Relaxed structures from a DFT study of these cases:
- an O vacancy with added 2 H near the interface of orthorhombic HfO2(100) on amorphous SiO2
- an O vacancy near the interface of orthorhombic HfO2(100) on amorphous SiO2

They can include metastable forms and reference structures, such as a clean host or a free molecule. Learned potentials proposed many of the starting structures, and made any amorphous part.

A periodic cell (H2Hf50O173Si37, charge +2), relaxed in r2SCAN:
262
Lattice="11.2608 0 0 0.0512 11.2991 0 0 0 25.829" pbc="T T T"
O 11.143 10.223 0.029
O 6.695 1.062 0.124
O 2.84 6.008 0.138
O 4.91 7.648 0.199
O 9.259 1.878 0.281
O 0.315 6.742 0.3
O 7.218 8.831 0.263
O 4.84 4.12 0.418
O 2.435 10.91 0.379
Hf 2.404 1.827 0.92
Hf 9.064 4.086 0.919
Hf 1.068 4.934 0.913
Hf 3.528 9.277 1.05
Hf 4.599 5.87 1.238
Hf 11.238 8.558 1.152
Hf 6.797 10.677 1.233
Hf 5.875 2.767 1.328
Hf 10.419 0.596 1.418
Hf 8.184 7.362 1.375
O 8.749 10.681 1.744
O 4.22 1.57 1.775
O 10.856 3.664 1.827
O 6.534 6.164 1.855
O 1.836 8.404 1.878
O 7.671 3.298 2.398
O 2.019 3.378 2.422
O 5.316 10.041 2.388
O 0.944 1.073 2.45
O 9.886 7.881 2.526
O 3.238 5.553 2.646
O 8.851 5.566 2.556
O 4.145 7.872 2.626
O 6.47 0.994 2.712
O 10.993 10.17 2.669
O 0.724 6.084 2.933
O 5.298 3.936 3.043
O 7.479 8.599 2.994
O 3.012 10.653 3.032
O 9.766 1.596 3.114
Hf 4.59 0.494 3.575
Hf 0.267 2.817 3.583
Hf 7.024 5.072 3.603
Hf 2.407 7.28 3.573
Hf 9.233 9.638 3.679
Hf 5.624 8.547 3.927
Hf 7.922 1.788 3.987
Hf 3.423 4.034 3.978
Hf 10.261 6.258 3.974
Hf 1.254 10.819 3.962
O 3.476 1.933 4.462
O 10.295 4.195 4.504
O 5.798 6.477 4.464
O 1.244 8.723 4.494
O 8.072 11.032 4.527
O 0.502 1.27 5.032
O 7.277 3.536 5.037
O 9.532 8.054 5.021
O 5.043 10.303 5.01
O 2.739 5.787 5.095
O 1.666 3.519 5.197
O 8.424 5.79 5.181
O 3.923 8.039 5.23
O 6.153 1.275 5.299
O 10.671 10.314 5.27
O 4.654 4.227 5.715
O 0.158 6.482 5.717
O 6.912 8.775 5.679
O 2.436 11.021 5.733
O 9.119 1.991 5.764
Hf 2.294 1.775 6.243
Hf 9.072 4.05 6.235
Hf 4.569 6.305 6.214
Hf 0.076 8.569 6.232
Hf 6.835 10.83 6.242
Hf 8.09 7.387 6.537
Hf 10.319 0.603 6.594
Hf 5.845 2.85 6.611
Hf 1.365 5.095 6.604
Hf 3.635 9.625 6.574
O 6.395 6.2 7.101
O 1.915 8.481 7.113
O 4.117 1.717 7.177
O 10.897 3.945 7.154
O 8.639 10.755 7.177
O 0.832 1.111 7.624
O 9.858 7.91 7.601
O 5.39 10.191 7.635
O 7.612 3.417 7.693
O 3.164 5.615 7.664
O 8.744 5.641 7.791
O 4.28 7.931 7.832
O 6.515 1.132 7.945
O 1.996 3.355 7.878
O 10.989 10.155 7.869
O 0.782 6.22 8.335
O 7.505 8.514 8.329
O 9.739 1.728 8.424
O 5.264 3.926 8.408
O 3.057 10.751 8.386
Hf 2.529 7.375 8.807
Hf 4.731 0.61 8.898
Hf 0.177 2.847 8.88
Hf 6.924 5.201 8.86
Hf 9.183 9.679 8.871
Hf 10.165 6.346 9.088
Hf 3.444 4.03 9.245
Hf 5.684 8.668 9.249
Hf 1.212 10.79 9.162
Hf 7.888 1.948 9.293
O 1.272 8.717 9.636
O 5.659 6.566 9.677
O 10.269 4.305 9.786
O 3.537 1.946 9.939
O 8.329 11.254 9.97
O 0.573 1.21 10.192
O 2.725 5.792 10.22
O 9.609 8.074 10.165
O 5.154 10.423 10.238
O 7.271 3.721 10.384
O 8.377 5.967 10.366
O 1.606 3.503 10.508
O 10.72 10.273 10.497
O 6.176 1.454 10.59
O 3.87 8.158 10.551
O 7.028 8.951 10.907
O 4.613 4.285 11.033
O 11.279 6.448 11.01
O 9.094 2.241 11.139
O 2.295 10.834 11.127
Hf 0.186 8.467 11.314
Hf 2.251 1.561 11.437
Hf 4.467 6.37 11.41
Hf 9.016 4.306 11.46
Hf 9.898 0.484 11.6
Hf 6.71 10.951 11.638
Hf 1.28 5.106 11.715
Hf 8.225 7.587 11.788
Hf 5.918 3.067 12.072
O 6.393 6.374 12.125
Hf 3.368 9.479 12.287
O 1.787 8.277 12.364
O 10.85 3.97 12.453
O 8.457 11.039 12.556
O 2.883 5.862 12.78
O 9.89 8.531 12.755
O 3.484 1.038 12.94
O 8.851 5.88 12.98
O 6.099 1.287 13.097
Si 0.262 2.623 13.134
O 1.91 3.285 13.121
O 5.174 10.372 13.056
O 7.505 3.864 13.16
O 4.602 7.688 13.178
O 10.886 10.8 13.371
O 4.552 3.472 13.546
Si 6.117 7.23 13.547
O 7.295 8.289 13.49
Si 4.802 0.535 13.764
O 0.747 5.926 13.797
H 0.3 11.191 13.954
Si 7.861 5.187 14.115
Si 10.243 9.398 14.079
O 2.702 9.898 14.17
Si 3.144 3.481 14.299
Si 2.317 6.153 14.309
H 11.266 5.673 14.357
O 6.527 6.029 14.595
O 11.09 2.563 14.669
O 0.295 8.778 14.764
O 2.836 4.863 15.103
O 2.505 7.458 15.188
Si 1.873 8.963 15.175
O 9.09 9.596 15.165
O 4.769 0.7 15.383
O 2.846 2.336 15.399
O 8.752 4.99 15.445
O 0.369 0.276 15.912
Si 11.042 1.782 16.078
Si 4.079 1.851 16.341
O 9.485 7.35 16.433
O 9.482 1.632 16.453
O 5.009 3.185 16.518
Si 9.38 5.768 16.744
Si 9.14 8.928 16.661
O 1.769 9.529 16.701
O 10.806 5.044 17.014
O 0.583 2.667 17.16
Si 0.536 10.482 17.151
O 7.467 3.076 17.26
O 7.721 9.111 17.435
O 10.394 9.676 17.381
Si 6.014 3.575 17.734
O 3.634 1.404 17.837
Si 8.683 2.162 17.757
Si 11.088 3.797 18.046
O 8.604 5.545 18.113
O 6.076 5.143 18.165
O 0.754 0.08 18.465
O 8.115 0.892 18.558
O 9.738 3.07 18.602
Si 7.02 8.884 18.911
O 5.558 2.7 19.01
Si 7.315 5.788 19.033
O 5.405 8.995 19.152
Si 4.229 1.83 19.313
O 0.718 4.27 19.276
O 7.311 7.361 19.322
O 1.24 6.855 19.625
Si 8.401 0.088 19.929
O 0.574 9.351 19.941
O 7.707 9.959 19.899
Si 0.306 10.926 19.947
O 4.669 0.505 20.099
O 10.013 11.177 20.122
Si 1.162 5.393 20.324
O 3.284 2.657 20.354
O 7.478 5.033 20.441
O 3.047 8.664 20.398
Si 1.505 8.191 20.509
Si 4.648 8.734 20.585
O 2.634 5.099 20.89
O 1.003 0.437 21.101
O 7.926 1.002 21.145
O 5.084 4.348 21.163
O 5.175 7.387 21.314
Si 3.571 3.903 21.391
O 0.168 5.465 21.606
Si 4.672 0.145 21.685
Si 6.568 4.607 21.708
O 5.038 9.873 21.674
O 0.97 7.92 22.019
O 7.185 3.264 22.327
O 3.259 0.419 22.358
Si 7.215 1.665 22.396
Si 1.689 0.652 22.531
O 5.738 1.029 22.514
O 6.469 5.756 22.846
Si 0.403 6.585 22.764
Si 5.439 7.006 22.868
O 3.383 3.671 22.993
O 1.397 2.13 23.124
O 4.052 6.692 23.622
O 10.308 6.714 23.627
O 1.219 10.874 23.637
O 8.086 1.352 23.736
O 6.153 8.215 23.708
O 1.574 6.21 23.802
Si 2.524 2.841 24.089
Si 2.776 6.947 24.613
O 3.325 1.734 24.936
O 2.603 8.472 25.134
Si 7.898 1.892 25.222
Si 10.118 6.406 25.218
Si 5.851 8.677 25.204
Si 1.133 11.058 25.22
O 1.873 3.564 25.454
O 10.619 4.753 25.478
O 7.406 3.394 25.587
O 5.179 10.099 25.599
O 0.582 1.228 25.751
O 8.579 5.863 25.786
O 9.624 7.959 25.807

A periodic cell (H2Hf50O173Si37, charge +2), relaxed in r2SCAN:
262
Lattice="11.2608 0 0 0.0512 11.2991 0 0 0 25.829" pbc="T T T"
O 11.141 10.239 0.031
O 6.69 1.079 0.119
O 2.84 6.021 0.16
O 4.904 7.654 0.199
O 9.253 1.898 0.29
O 0.304 6.755 0.323
O 7.211 8.84 0.26
O 4.835 4.136 0.422
O 2.433 10.922 0.386
Hf 2.402 1.843 0.921
Hf 9.058 4.106 0.925
Hf 1.063 4.943 0.908
Hf 3.523 9.283 1.045
Hf 11.232 8.578 1.16
Hf 6.791 10.692 1.225
Hf 5.873 2.784 1.33
Hf 4.598 5.882 1.252
Hf 10.415 0.612 1.42
Hf 8.181 7.381 1.383
O 8.743 10.693 1.742
O 4.217 1.588 1.778
O 10.849 3.685 1.834
O 6.532 6.183 1.864
O 1.829 8.424 1.888
O 7.665 3.319 2.404
O 2.014 3.4 2.419
O 5.315 10.06 2.389
O 0.937 1.093 2.456
O 9.882 7.899 2.537
O 8.845 5.586 2.568
O 4.141 7.892 2.63
O 6.469 1.013 2.703
O 3.237 5.577 2.664
O 10.988 10.188 2.672
O 5.292 3.958 3.046
O 0.72 6.101 2.953
O 7.473 8.611 3.001
O 3.008 10.672 3.043
O 9.76 1.611 3.119
Hf 4.592 0.511 3.574
Hf 0.26 2.838 3.585
Hf 7.019 5.091 3.611
Hf 2.4 7.303 3.581
Hf 9.226 9.655 3.683
Hf 5.618 8.561 3.931
Hf 7.915 1.805 3.986
Hf 3.413 4.056 3.982
Hf 10.257 6.276 3.986
Hf 1.249 10.836 3.964
O 3.467 1.952 4.461
O 10.283 4.209 4.513
O 5.792 6.493 4.476
O 1.235 8.744 4.505
O 8.053 11.046 4.518
O 0.493 1.29 5.041
O 7.268 3.552 5.039
O 9.522 8.074 5.037
O 5.033 10.315 5.011
O 2.734 5.813 5.109
O 1.655 3.546 5.194
O 8.419 5.803 5.201
O 3.915 8.056 5.236
O 6.133 1.291 5.28
O 10.66 10.339 5.264
O 4.635 4.248 5.722
O 0.148 6.504 5.731
O 6.902 8.782 5.691
O 2.421 11.037 5.742
O 9.107 2.005 5.774
Hf 2.291 1.794 6.231
Hf 9.061 4.066 6.246
Hf 4.562 6.329 6.23
Hf 0.059 8.595 6.242
Hf 6.819 10.842 6.232
Hf 10.312 0.616 6.594
Hf 5.827 2.866 6.596
Hf 1.369 5.13 6.605
Hf 8.081 7.397 6.559
Hf 3.619 9.635 6.579
O 6.393 6.193 7.115
O 1.9 8.489 7.123
O 4.1 1.724 7.171
O 10.896 3.964 7.158
O 8.631 10.774 7.151
O 0.826 1.144 7.643
O 9.855 7.917 7.623
O 5.375 10.206 7.638
O 7.595 3.421 7.682
O 3.159 5.641 7.683
O 8.747 5.644 7.832
O 4.266 7.946 7.841
O 6.479 1.153 7.899
O 2.017 3.379 7.857
O 10.977 10.181 7.854
O 7.49 8.508 8.337
O 5.264 3.924 8.418
O 0.772 6.216 8.359
O 3.029 10.76 8.394
O 9.732 1.756 8.459
Hf 0.222 2.888 8.835
Hf 2.503 7.411 8.837
Hf 4.702 0.615 8.891
Hf 6.918 5.196 8.875
Hf 9.147 9.702 8.873
Hf 10.167 6.389 9.132
Hf 7.842 1.896 9.23
Hf 1.182 10.813 9.168
Hf 3.441 4.062 9.255
Hf 5.668 8.681 9.263
O 1.217 8.741 9.646
O 5.662 6.569 9.684
O 8.11 11.2 9.834
O 3.509 1.946 9.941
O 10.276 4.278 9.856
O 0.52 1.258 10.241
O 2.716 5.813 10.232
O 9.596 8.116 10.201
O 5.119 10.442 10.244
O 7.34 3.686 10.405
O 8.379 5.99 10.401
O 10.648 10.321 10.439
O 1.614 3.527 10.501
O 3.869 8.174 10.531
O 6.147 1.49 10.568
H 10.014 2.439 10.711
O 6.988 8.942 10.939
O 4.628 4.297 11.019
O 11.272 6.497 11.037
O 2.215 10.843 11.127
O 9.205 2.189 11.185
Hf 4.45 6.391 11.413
Hf 0.168 8.569 11.397
Hf 2.252 1.574 11.455
Hf 8.976 4.392 11.525
Hf 6.732 10.964 11.589
Hf 1.245 5.13 11.718
Hf 10.156 0.367 11.835
Hf 8.21 7.609 11.832
Hf 5.898 3.06 12.061
O 6.382 6.362 12.139
O 1.833 8.248 12.315
Hf 3.366 9.514 12.297
O 10.831 3.953 12.479
O 8.498 11.099 12.477
O 2.891 5.801 12.786
O 9.893 8.315 12.846
O 3.505 0.949 12.906
O 8.811 5.864 13.022
O 5.225 10.341 13.046
O 6.115 1.277 13.068
O 1.887 3.201 13.124
O 11.079 10.453 13.14
Si 0.227 2.607 13.203
O 7.491 3.845 13.164
O 4.586 7.679 13.166
O 4.514 3.407 13.518
O 7.275 8.268 13.54
Si 6.091 7.215 13.561
Si 4.839 0.498 13.748
O 0.774 5.904 13.804
Si 10.378 9.304 14.073
Si 7.814 5.164 14.15
O 2.764 9.827 14.185
Si 3.122 3.419 14.302
Si 2.346 6.108 14.321
H 11.251 5.825 14.355
O 6.47 5.995 14.606
O 11.09 2.572 14.742
O 0.368 8.617 14.815
O 2.825 4.797 15.106
O 9.222 9.603 15.15
O 2.592 7.397 15.205
Si 1.933 8.898 15.195
O 4.805 0.683 15.363
O 2.843 2.268 15.396
O 8.708 4.97 15.47
O 0.384 0.237 15.964
Si 11.045 1.724 16.12
Si 4.095 1.816 16.329
O 9.488 7.329 16.411
O 9.477 1.575 16.483
O 4.997 3.175 16.49
Si 9.2 8.923 16.644
Si 9.378 5.754 16.746
O 1.836 9.489 16.708
O 10.795 5.006 16.997
O 0.566 2.617 17.219
O 7.455 3.075 17.211
Si 0.599 10.435 17.167
O 7.773 9.126 17.416
O 10.462 9.614 17.408
Si 8.651 2.152 17.749
Si 6.008 3.583 17.697
O 3.667 1.372 17.828
Si 11.059 3.774 18.056
O 6.084 5.153 18.119
O 8.62 5.547 18.127
O 0.927 11.282 18.501
O 8.017 0.926 18.57
O 9.694 3.064 18.601
Si 7.043 8.898 18.884
O 5.552 2.732 18.988
Si 7.308 5.795 19.012
O 5.426 9.025 19.138
Si 4.243 1.836 19.3
O 0.666 4.28 19.289
O 7.299 7.367 19.289
O 1.213 6.867 19.643
Si 8.395 0.104 19.909
O 7.741 9.953 19.888
Si 0.309 10.921 19.957
O 10.023 11.261 19.991
O 4.712 0.532 20.104
O 0.499 9.339 20.076
O 3.277 2.655 20.33
Si 1.131 5.399 20.33
O 3.038 8.687 20.346
O 7.452 5.045 20.424
Si 1.507 8.193 20.535
Si 4.642 8.752 20.557
O 2.606 5.091 20.881
O 0.96 0.457 21.124
O 5.061 4.357 21.143
O 7.952 0.968 21.174
O 5.152 7.402 21.301
Si 3.552 3.899 21.373
O 0.154 5.468 21.627
Si 4.674 0.158 21.685
Si 6.545 4.611 21.688
O 5.012 9.88 21.664
O 1.066 7.882 22.069
O 3.252 0.451 22.334
O 7.165 3.262 22.294
Si 7.218 1.663 22.395
Si 1.682 0.667 22.533
O 5.748 1.015 22.533
O 6.442 5.759 22.829
Si 0.422 6.571 22.79
Si 5.418 7.015 22.853
O 3.378 3.668 22.978
O 1.385 2.14 23.136
O 4.033 6.702 23.616
O 10.322 6.741 23.641
O 1.234 10.882 23.645
O 8.094 1.385 23.74
O 6.138 8.216 23.702
O 1.565 6.165 23.851
Si 2.521 2.852 24.087
Si 2.77 6.944 24.624
O 3.323 1.746 24.938
O 2.59 8.471 25.141
Si 7.895 1.914 25.225
Si 10.116 6.425 25.228
Si 5.845 8.681 25.199
Si 1.133 11.071 25.225
O 1.873 3.577 25.454
O 10.612 4.768 25.48
O 7.401 3.414 25.594
O 5.173 10.105 25.595
O 0.58 1.241 25.756
O 8.576 5.882 25.794
O 9.62 7.979 25.816

A periodic cell (H2Hf50O173Si37, charge +2), relaxed in r2SCAN:
262
Lattice="11.2608 0 0 0.0512 11.2991 0 0 0 25.829" pbc="T T T"
O 11.137 10.244 0.035
O 6.686 1.082 0.125
O 2.842 6.023 0.159
O 4.908 7.656 0.203
O 9.249 1.902 0.294
O 0.303 6.758 0.321
O 7.211 8.846 0.261
O 4.832 4.136 0.424
O 2.429 10.921 0.39
Hf 2.4 1.845 0.923
Hf 9.055 4.11 0.924
Hf 1.063 4.944 0.899
Hf 3.52 9.278 1.036
Hf 11.226 8.581 1.16
Hf 6.784 10.694 1.228
Hf 5.87 2.785 1.333
Hf 4.596 5.882 1.252
Hf 10.411 0.615 1.422
Hf 8.176 7.384 1.379
O 8.738 10.697 1.746
O 4.212 1.592 1.786
O 10.847 3.689 1.833
O 6.53 6.184 1.863
O 1.826 8.427 1.883
O 7.66 3.323 2.407
O 2.01 3.403 2.42
O 5.306 10.066 2.393
O 0.931 1.096 2.459
O 9.874 7.904 2.535
O 8.842 5.588 2.565
O 4.134 7.897 2.634
O 6.465 1.016 2.709
O 3.232 5.58 2.662
O 10.983 10.191 2.676
O 5.286 3.962 3.048
O 0.715 6.109 2.951
O 7.465 8.617 3.001
O 9.754 1.615 3.122
O 3.001 10.68 3.059
Hf 4.585 0.515 3.58
Hf 0.255 2.842 3.584
Hf 7.013 5.095 3.61
Hf 2.392 7.305 3.576
Hf 9.217 9.661 3.683
Hf 5.61 8.568 3.935
Hf 7.907 1.81 3.988
Hf 3.407 4.06 3.981
Hf 10.249 6.28 3.979
Hf 1.241 10.841 3.97
O 3.459 1.954 4.468
O 10.277 4.214 4.513
O 5.782 6.497 4.475
O 1.231 8.745 4.506
O 8.049 11.052 4.527
O 0.488 1.295 5.041
O 7.261 3.557 5.043
O 9.515 8.076 5.031
O 5.024 10.321 5.019
O 2.728 5.818 5.107
O 1.649 3.55 5.195
O 8.411 5.81 5.194
O 6.129 1.295 5.287
O 3.912 8.065 5.252
O 10.653 10.34 5.268
O 4.628 4.25 5.723
O 0.141 6.506 5.728
O 6.895 8.79 5.692
O 9.101 2.014 5.777
O 2.409 11.038 5.767
Hf 2.285 1.8 6.236
Hf 9.056 4.075 6.242
Hf 4.557 6.329 6.231
Hf 0.055 8.59 6.235
Hf 6.805 10.847 6.239
Hf 10.3 0.625 6.588
Hf 5.818 2.869 6.604
Hf 1.361 5.133 6.603
Hf 8.072 7.401 6.553
Hf 3.607 9.634 6.594
O 6.386 6.202 7.112
O 1.889 8.499 7.133
O 4.096 1.715 7.175
O 10.891 3.967 7.16
O 8.621 10.783 7.161
O 0.812 1.145 7.637
O 9.842 7.924 7.615
O 5.355 10.213 7.649
O 7.594 3.418 7.684
O 3.149 5.644 7.679
O 8.734 5.647 7.814
O 10.966 10.183 7.849
O 6.482 1.151 7.912
O 2.008 3.381 7.861
O 4.252 7.95 7.862
O 7.477 8.525 8.338
O 5.253 3.93 8.412
O 0.766 6.231 8.352
O 9.739 1.743 8.474
O 3.011 10.768 8.468
Hf 4.704 0.623 8.906
Hf 0.216 2.899 8.851
Hf 6.914 5.194 8.873
Hf 2.498 7.406 8.853
Hf 9.132 9.704 8.873
Hf 10.154 6.377 9.116
Hf 1.133 10.823 9.139
Hf 7.844 1.915 9.237
Hf 3.42 4.081 9.255
Hf 5.66 8.675 9.277
O 5.671 6.561 9.681
O 1.25 8.774 9.662
O 10.236 4.266 9.825
O 3.498 1.949 9.933
O 8.15 11.218 9.882
O 0.593 1.251 10.241
O 2.729 5.826 10.236
O 9.585 8.119 10.181
O 5.11 10.443 10.257
O 7.332 3.692 10.409
O 8.368 6.001 10.39
O 10.661 10.317 10.441
O 1.612 3.565 10.526
O 6.145 1.489 10.571
O 3.896 8.149 10.571
H 10.015 2.486 10.757
O 6.982 8.951 10.946
O 4.626 4.265 11.009
O 11.241 6.493 10.999
O 9.193 2.198 11.184
Hf 4.46 6.33 11.42
Hf 0.159 8.511 11.376
O 2.132 10.822 11.397
Hf 2.26 1.748 11.473
Hf 8.973 4.411 11.531
Hf 6.722 10.977 11.594
Hf 10.083 0.365 11.811
Hf 8.216 7.616 11.832
Hf 1.229 5.216 11.858
Hf 5.907 3.071 12.093
H 1.481 10.754 12.136
O 6.378 6.352 12.155
O 1.822 8.209 12.308
O 10.807 3.931 12.445
Hf 3.496 9.307 12.417
O 8.48 11.07 12.523
O 3.008 5.781 12.818
O 9.882 8.38 12.817
O 3.551 1.088 12.877
O 8.803 5.888 13.007
O 6.151 1.292 13.08
O 1.891 3.217 13.126
O 5.21 10.389 13.056
O 11.114 10.498 13.117
Si 0.206 2.621 13.209
O 7.52 3.85 13.17
O 4.625 7.699 13.201
O 4.545 3.452 13.549
O 7.281 8.272 13.541
Si 6.127 7.193 13.585
Si 4.836 0.558 13.741
O 0.775 5.851 13.73
Si 10.391 9.341 14.058
Si 7.862 5.165 14.164
O 2.775 9.788 14.204
Si 3.134 3.451 14.32
Si 2.25 6.073 14.313
O 6.51 5.987 14.626
O 11.079 2.556 14.744
O 0.367 8.654 14.802
O 2.806 4.799 15.134
O 9.233 9.634 15.135
O 2.57 7.37 15.193
Si 1.924 8.861 15.219
O 4.804 0.698 15.357
O 2.851 2.273 15.388
O 8.751 4.956 15.472
O 0.409 0.238 15.965
Si 11.058 1.722 16.129
Si 4.095 1.829 16.331
O 9.499 7.348 16.394
O 9.494 1.56 16.502
O 5.007 3.179 16.491
Si 9.207 8.935 16.626
Si 9.436 5.769 16.723
O 1.834 9.469 16.724
O 10.839 5.027 17.032
O 0.579 2.618 17.222
O 7.467 3.068 17.211
Si 0.606 10.434 17.168
O 7.776 9.138 17.396
O 10.46 9.63 17.403
Si 6.023 3.584 17.695
O 3.667 1.382 17.829
Si 8.668 2.157 17.758
Si 11.081 3.781 18.064
O 6.102 5.153 18.11
O 8.641 5.562 18.092
O 0.937 11.281 18.501
O 8.03 0.937 18.588
O 9.711 3.075 18.605
Si 7.057 8.901 18.868
O 5.56 2.735 18.988
Si 7.336 5.799 18.985
O 5.439 9.03 19.133
Si 4.249 1.842 19.3
O 0.695 4.26 19.308
O 7.312 7.371 19.271
O 1.237 6.861 19.647
Si 8.41 0.099 19.913
O 7.76 9.948 19.877
Si 0.323 10.916 19.956
O 10.039 11.258 20.003
O 4.708 0.532 20.1
O 0.513 9.333 20.07
O 3.289 2.66 20.338
Si 1.15 5.394 20.335
O 7.473 5.053 20.404
O 3.054 8.696 20.352
Si 1.525 8.192 20.534
Si 4.66 8.76 20.553
O 2.622 5.095 20.904
O 0.981 0.449 21.123
O 5.08 4.358 21.144
O 7.965 0.946 21.189
O 5.162 7.407 21.299
Si 3.572 3.902 21.379
O 0.163 5.471 21.626
Si 4.684 0.162 21.681
Si 6.571 4.617 21.669
O 5.039 9.887 21.66
O 1.081 7.885 22.069
O 3.265 0.436 22.347
O 7.196 3.268 22.274
Si 7.227 1.67 22.389
Si 1.695 0.661 22.534
O 5.748 1.04 22.522
O 6.465 5.763 22.816
Si 0.43 6.574 22.786
Si 5.432 7.012 22.847
O 3.4 3.663 22.986
O 1.401 2.137 23.136
O 4.049 6.693 23.617
O 10.33 6.746 23.639
O 1.234 10.884 23.649
O 8.089 1.391 23.744
O 6.144 8.214 23.704
O 1.571 6.164 23.85
Si 2.534 2.85 24.087
Si 2.78 6.94 24.616
O 3.329 1.746 24.948
O 2.602 8.469 25.134
Si 7.89 1.917 25.228
Si 10.117 6.429 25.223
Si 5.847 8.682 25.197
Si 1.13 11.075 25.226
O 1.876 3.577 25.452
O 10.61 4.77 25.478
O 7.396 3.417 25.598
O 5.172 10.105 25.595
O 0.578 1.245 25.759
O 8.575 5.886 25.791
O 9.618 7.982 25.813
